Computed values

CAM-B3LYP predicts that N substituting for O in H3OBr (space group R3m) (1 in 9) (remark: doubtful: differences from other cells or methods may come from unequal k-meshes, smearings or other settings) has a largest spin moment on one atom of 0.321 μB.
PBEsol+DMFT gives a (100) slab of orthorhombic As1 Ni1 S1 (space group Pca2₁, no. 29) (d_slab = 5.6 Å) a largest lasting moment of a d shell in the paramagnet of 0.404 μB and a largest instantaneous moment of a d shell of 1.077 μB.
HSE06 predicts that the (010) surface of RbCO2 (space group Pbam) (11.3 Å film) (remark: doubtful: it includes the strain energy of another functional's geometry) has a surface energy of 1.6 J/m2.
PET-OMat-S (machine-learned potential) gives a (010) slab of orthorhombic Ba1 Ir1 P1 (space group Cmce, no. 64) (d_slab = 7.7 Å) a surface energy of 1.1 J/m2.
r2SCAN+D3(BJ) predicts that tetragonal Pd1 Sn2 Sr1 Zn1 (space group P4/nmm, no. 129) has a volume of 23 Å³/atom.
r2SCAN gives tetragonal Ag1 Ca1 Ge1 Ni1 (space group P4/nmm, no. 129) a calculated band gap of 0.0 eV.
LAK gives a neutral Si-on-Sn antisite in SnSi4 (space group I-4m2) (30-atom cell, Sn-rich) (remark: doubtful: it includes the strain energy of another functional's geometry) a defect formation energy of -0.9 eV.
rev-vdW-DF2 gives the (100) surface of Nb6WRh (space group I4/mmm) (11.4 Å film) a density of states within about 0.2 eV of the Fermi level of 1.030 states/eV per atom.